## orthorhombic InS(100) on cubic ZnS(110)
r2SCAN+rVV10 results
ideal work of separation (W_sep): 0.424 J/m2
shortest interfacial contact distance: 2.30 angstrom
potential step due to the interface dipole: -0.0800 eV

## P21 HfZrO4(001) [ferroelectric hafnia (100)] on R-3 MgPdF6(01-12)
r2SCAN+rVV10 results
ideal work of separation (W_sep): 1.32 J/m2
shortest interfacial contact distance: 2.00 angstrom
potential step due to the interface dipole: -0.370 eV

## Ba₃Au electrode on a-Al₂O₃
r2SCAN with HSE06 band edges results
remark: a learned potential made the glass; doubtful
Schottky barrier Φ_p: 5.13 eV

## CsCl-type NdCd(100) on fcc Ni(100)
r2SCAN+rVV10 results
ideal work of separation (W_sep): 3.45 J/m2
shortest interfacial contact distance: 2.59 angstrom
work function difference (NdCd minus Ni): -2.20 eV

## tetragonal ZrH₂(112) on orthorhombic GeAsSe(001), fit 2
r2SCAN+rVV10 results
remark: this method failed a lab check: work of separation
ideal work of separation (W_sep): 1.08 J/m2

## I-42d SiO2(100) on P-3m1 Ba3MgNb2O9(11-20)
r2SCAN+rVV10 with HSE06 band edges results
valence-band offset (SiO₂ minus Ba₃MgNb₂O₉): -1.44 eV
conduction-band offset (SiO₂ minus Ba₃MgNb₂O₉): 2.13 eV

## trigonal Cs₂PtC₂(112̄0) on orthorhombic FeP₂(010)
r2SCAN+rVV10 results
ideal work of separation (W_sep): 0.682 J/m2
shortest interfacial contact distance: 2.34 angstrom
potential step due to the interface dipole: -2.81 eV

## PbFI on GeH
HSE06 with r2SCAN's spin-orbit shift results
computed E_g(GeH): 1.95 eV
computed E_g(PbFI): 2.77 eV